Within DFT (r2SCAN), La6Si2Bi (#71) is found to have an average QTAIM charge of La of 0.83 e, an average QTAIM charge of Si of -1.58 e and an average QTAIM charge of Bi of -1.80 e.
Sr6Au3N (P21/c) was studied in DFT (r2SCAN), where its average QTAIM charge of Sr equals 1.28 e, its average QTAIM charge of Au equals -1.88 e and its average QTAIM charge of N equals -2.06 e.
Y2NiGa10 (I4/mmm) was studied in DFT (r2SCAN), where its average QTAIM charge of Y equals 1.66 e, its average QTAIM charge of Ni equals -0.58 e and its average QTAIM charge of Ga equals -0.27 e.
Within DFT (r2SCAN), arsenic dioxide (AsO2) (#15) is found to have an average QTAIM charge of As of 2.40 e and an average QTAIM charge of O of -1.20 e.
Within DFT (r2SCAN), Ru2NbIn (#225) is found to have an average QTAIM charge of Ru of -0.88 e, an average QTAIM charge of Nb of 1.31 e and an average QTAIM charge of In of 0.44 e.
Ba2RhAgGa (#129) was studied in DFT (r2SCAN), where its average QTAIM charge of Ba equals 1.16 e, its average QTAIM charge of Rh equals -0.81 e, its average QTAIM charge of Ag equals -1.26 e and its average QTAIM charge of Ga equals -0.25 e.
Within DFT (r2SCAN), Pd3ZnSb8 (#148) is found to have an average QTAIM charge of Pd of -0.54 e, an average QTAIM charge of Zn of 0.16 e and an average QTAIM charge of Sb of 0.18 e.
SrAl2SnSi (#156) was studied in DFT (r2SCAN), where its average QTAIM charge of Sr equals 1.38 e, its average QTAIM charge of Al equals 1.57 e, its average QTAIM charge of Sn equals -2.11 e and its average QTAIM charge of Si equals -2.42 e.
Fe2Pt3 (#43) was studied in DFT (r2SCAN), where its average QTAIM charge of Fe equals 0.88 e and its average QTAIM charge of Pt equals -0.58 e.
Ca5Pd2Bi (#140) was studied in DFT (r2SCAN), where its average QTAIM charge of Ca equals 1.28 e, its average QTAIM charge of Pd equals -2.07 e and its average QTAIM charge of Bi equals -2.27 e.
Within r2SCAN+U+rVV10, Rb3KVCl6 (R-3c) is found to have an average QTAIM charge of Rb of 0.86 e, an average QTAIM charge of K of 0.84 e, an average QTAIM charge of V of 1.44 e and an average QTAIM charge of Cl of -0.81 e.
Within DFT (r2SCAN), Ca2Cu2As3 (#63) is found to have an average QTAIM charge of Ca of 1.41 e, an average QTAIM charge of Cu of 0.06 e and an average QTAIM charge of As of -0.98 e.
(NH4)2Ni(H2P2O7)2·2H2O (#2) was studied in r2SCAN+U+rVV10, where its average QTAIM charge of N equals -1.18 e, its average QTAIM charge of H equals 0.58 e, its average QTAIM charge of Ni equals 1.44 e, its average QTAIM charge of P equals 3.87 e and its average QTAIM charge of O equals -1.49 e.
K3Na2TlCl6 (#12) was studied in r2SCAN+rVV10, where its average QTAIM charge of K equals 0.84 e, its average QTAIM charge of Na equals 0.89 e, its average QTAIM charge of Tl equals 0.70 e and its average QTAIM charge of Cl equals -0.84 e.
Within DFT (r2SCAN), Zr2Mn3Ga (#166) is found to have an average QTAIM charge of Zr of 1.12 e, an average QTAIM charge of Mn of -0.44 e and an average QTAIM charge of Ga of -0.93 e.
Within r2SCAN+rVV10, Rb2CaEuP2 (#115) is found to have an average QTAIM charge of Rb of 0.71 e, an average QTAIM charge of Ca of 1.38 e, an average QTAIM charge of Eu of 1.24 e and an average QTAIM charge of P of -2.03 e.
Within r2SCAN+rVV10, C16H14CdN2O6 (C2/c) is found to have an average QTAIM charge of N of -1.34 e, an average QTAIM charge of H of 0.25 e, an average QTAIM charge of Cd of 1.37 e, an average QTAIM charge of C of 0.34 e and an average QTAIM charge of O of -1.26 e.
Within DFT (r2SCAN), NaLu(SeO4)2 (#12) is found to have an average QTAIM charge of Na of 0.91 e, an average QTAIM charge of Lu of 2.32 e, an average QTAIM charge of Se of 3.02 e and an average QTAIM charge of O of -1.16 e.
Within DFT (r2SCAN), Bi2(SO4)3 (C2/c) is found to have an average QTAIM charge of Bi of 2.25 e, an average QTAIM charge of S of 4.11 e and an average QTAIM charge of O of -1.40 e.
Within DFT (r2SCAN), Fe2PtCu (#139) is found to have an average QTAIM charge of Fe of 0.54 e, an average QTAIM charge of Pt of -1.09 e and an average QTAIM charge of Cu of 0.01 e.
NbP2O7 (Pca21) was studied in DFT (r2SCAN), where its average QTAIM charge of Nb equals 2.70 e, its average QTAIM charge of P equals 3.93 e and its average QTAIM charge of O equals -1.51 e.
Within DFT (r2SCAN), MgAu2Zn4 (#166) is found to have an average QTAIM charge of Mg of 1.63 e, an average QTAIM charge of Au of -1.33 e and an average QTAIM charge of Zn of 0.26 e.
Within r2SCAN+U, Zn2NiIrO6 (P21/c) is found to have an average QTAIM charge of Zn of 1.38 e, an average QTAIM charge of Ni of 1.39 e, an average QTAIM charge of Ir of 2.22 e and an average QTAIM charge of O of -1.06 e.
Within r2SCAN+U, BaFe2F7 (#14) is found to have an average QTAIM charge of Ba of 1.77 e, an average QTAIM charge of Fe of 1.87 e and an average QTAIM charge of F of -0.79 e.